DFT results

1. W2Si3O12 in C2/c, window: 770 1250: DFT-r2SCAN strongest Raman line between 770 and 1250 cm⁻¹ 888 cm⁻¹, scattering efficiency of the strongest Raman line between 770 and 1250 cm⁻¹ 181.3 10⁻⁹ per cm and steradian, scattering efficiency of all the Raman lines between 770 and 1250 cm⁻¹, longitudinal ones aside 489.2 10⁻⁹ per cm and steradian, share of the strongest Raman line between 770 and 1250 cm⁻¹ in the spectrum's area 22 %, highest vibration at Γ, without the longitudinal shift 1178 cm⁻¹